SnSr2O2Se2 (C2/m, #12) was studied in r²SCAN, where its average partial charge on strontium by Bader partitioning equals 1.58 e, its average partial charge on tin by Bader partitioning equals 1.93 e, its average partial charge on oxygen by Bader partitioning equals -1.35 e and its average partial charge on selenium by Bader partitioning equals -1.19 e.
Within r²SCAN, Ca3C3Se (P-6m2, #187) is found to have a m_n* parallel to the (001) plane of 2.9 m0 and a c-axis electron effective mass of 0.60 m0.